{"compound": "Ni(001) coating on wurtzite-structured ZnO(11−20)", "method": "r2SCAN+rVV10", "film–substrate separation [Å]": 1.77}
{"compound": "Ni(001) on GeO2(110) (rutile structure)", "method": "r2SCAN+rVV10", "film–substrate separation [Å]": 1.66}
{"compound": "Hf(0001) coating on orthorhombic perovskite-structured LaScO3(100)", "method": "r2SCAN+rVV10", "film–substrate separation [Å]": 1.45}
{"compound": "Al(111) coating on rutile-structured MgF2(101)", "method": "r2SCAN+rVV10", "film–substrate separation [Å]": 2.24}
{"compound": "Rh(001) coating on orthorhombic perovskite-structured CaSnO3(001)", "method": "r2SCAN+rVV10", "film–substrate separation [Å]": 1.89}
{"compound": "Mo(110) coating on scheelite-structured CaWO4(112)", "method": "r2SCAN+rVV10", "film–substrate separation [Å]": 1.28}
{"compound": "Cr(110) coating on B-type pentoxide-structured Ta2O5(100)", "method": "r2SCAN+rVV10", "film–substrate separation [Å]": 1.66}
{"compound": "Ta(110) coating on Sr-terminated orthorhombic perovskite-structured SrZrO3(101)", "method": "r2SCAN+rVV10", "film–substrate separation [Å]": 2.42}